Simulation summary

With r2SCAN meta-GGA, we obtain for Sn3Pb2Si3 (space group P3m1) a ΔHf of 0.27 eV/atom.